Computed values

Formula, Case, Theory, Remark, ¹⁷O quadrupole coupling C_Q (eQV_zz/h) [MHz]
amorphous In-Ga-Zn oxide (In:Ga:Zn = 1:4:1), "O atom (bonded to 3 Ga at 1.83 to 1.95 Å), defect-free, quenched sample 4", LAK on r²SCAN geometries, such values missed their lab check; a learned potential made the glass, 4.48